Simulation summary

AgGaSiO5 (P1) was studied in r2SCAN meta-GGA, where its density equals 4.43 g/cm³, its energy above competing phases equals 76 meV/atom, its cohesive energy equals 4.84 eV/atom and its states at Fermi level equals 0.10 per eV per atom.
Zr2TiMo5N3 (P4/mmm) was studied in r2SCAN meta-GGA, where its density equals 8.51 g/cm³, its cohesive energy equals 6.34 eV/atom and its states at Fermi level equals 0.359 per eV per atom.